Simulation summary

Task: estimate the r²SCAN result for the Ag3 Cd2(10-1) surface in C2/m, no. 12.
Answer: surface energy per unit area 0.98 J/m²